Crystal & Case & Method & Remark & Ionization potential (IP) [eV] \\
\hline
GeSb₂SeTe₃ & atomically thin sheet & PBE0@PBE & doubtful: the step to a band edge, which was taken from another method's bands, may not hold here & 6.34 \\
GeBiSbTe₄ & atomically thin sheet & DFT (LDA) & - & 5.27 \\
HfSn3Se6S2 & sheet, +1.5% biaxial strain in its plane & DFT-PBE & - & 6.08 \\
ordered W₀.₅Mo₀.₅S₂ & atomically thin sheet & DFT-PBEsol & - & 5.86 \\
Bi₅SbTe₉ & atomically thin sheet, under an in-plane biaxial strain of +0.5% & DFT-PBEsol & - & 5.29 \\
ordered ZrSe₁.₅S₁.₅ & atomically thin sheet, under an in-plane biaxial strain of +2% & DFT (r2SCAN) & doubtful & 5.66 \\
SnZrSe₄ & atomically thin sheet & HSEsol & doubtful: the step to a band edge, which was taken from another method's bands, may not hold here & 6.36 \\
PtHf₄S₈TeSe & atomically thin sheet, under an in-plane biaxial strain of +0.75% & HSE06@PBE & - & 5.47 \\
Bi2As2SeS3Te2 & sheet & TPSS & doubtful & 5.77 \\
MoS₂ & atomically thin sheet & RPBE & - & 5.73 \\
SnO & sheet, on the lattice of CdO & DFT-PBE & - & 5.29 \\
ZrHfN₂Cl₂ & atomically thin sheet & DFT-PBE & doubtful & 6.75 \\